Simulation summary

Formula, Symmetry, Functional, Volume per atom [Å^3/atom]
BeCu3S4, P-43m, MACE-MPA-0 (machine-learned potential), 17.2